Simulation summary

According to PET-OMat-S (machine-learned potential), Co4 Hf8 Sb3 Sn1 (space group Cm, #8) has a compression modulus of 116 GPa.
At the DFT (r2SCAN) level, a (110)-oriented surface of Al5 Co1 Ni2 Ru2 (space group P4mm, #99) (8.3 Å thin film) shows an E_vac − EF of 4.89 eV.
At the WC level, the (110) surface of Pt3Au (space group Pmmm) (4.6 Å film) (remark: doubtful: it includes the strain energy of another functional's geometry) shows an E_surf of 1.66 J/m^2.
At the DFT (PBEsol) level, a (11-20)-oriented surface of Co1 Pd3 (space group R-3m, #166) (4.0 Å thin film) shows an average DOS within approximately ±0.2 eV of the Fermi level of 1.518 states/eV per atom, an electron spin polarization in an energy window around EF of -64.41 % and a largest atomic spin magnetic moment of 2.121 μB.
At the PET-OMat-S (machine-learned potential) level, a neutral N vacancy (next to 2 Ga and 4 Sc) in ScGaN2 (space group C2/m) (32-atom cell, from the pure elements) shows an E_f of 2.93 eV.
According to DFT (r2SCAN), a (110)-oriented surface of Al3 Sc5 (space group P4/mmm, #123) (8.8 Å thin film) has an E_vac − EF of 3.35 eV.
At the DFT (r2SCAN) level, a neutral Li interstitial in BeCd3Zn2Te6 (space group P1) (24-atom cell, from the pure elements) (remark: doubtful: it includes the strain energy of another functional's geometry) shows an E_f of 0.69 eV.
According to DFT (r2SCAN), a neutral B vacancy in Ta2NbB6 (space group P-31m) (27-atom cell, from the pure elements) has an E_f of -0.20 eV.
At the DFT (r2SCAN) level, a (100)-oriented surface of Ag2 Ge1 S1 Te2 (space group Cmc21, #36) (13.0 Å thin film) shows a computed band-gap energy of 0.69 eV.
According to r2SCAN+rVV10, a Co atom occupying a Ca lattice site in brownmillerite dicalcium aluminate (1/8 substitution) has a total spin moment per cell of 3 μB and a largest atomic spin magnetic moment of 2.632 μB.
At the r2SCAN+D3(BJ)-ATM level, a Rh atom occupying a Zn lattice site in Ag2 O4 Si1 Zn1 (space group Pc, #7) (1/4 substitution) (remark: doubtful: it includes the strain energy of another functional's geometry) shows an energy of substitution of 3.96 eV.
According to hybrid DFT (HSE06), the (100) surface of NpAsS (space group P4/nmm) (3.8 Å film) (remark: doubtful: it includes the strain energy of another functional's geometry) has an E_surf of 0.65 J/m^2.
At the r2SCAN+rVV10 level, a nanosheet of SnI2 (tin(II) iodide) (space group C2/m, #12) (1 monolayer) shows an EA of 3.68 eV.
According to DFT (PBEsol), Ag1 Cu1 In4 (space group P4/mmm, #123) has a volume per atom of 21.9 Å³ per atom.
According to EAM (force field), a (100)-oriented surface of Ag1 Al1 (space group P4/nmm, #129) (4.3 Å thin film) has an E_surf of 1.12 J/m^2.
At the WC level, Lu substituting for Sr (site 2 of 2) in Sr2GeS4 (space group P21/m) (1 in 8) (remark: doubtful: it includes the strain energy of another functional's geometry) shows an energy of substitution of 1.64 eV.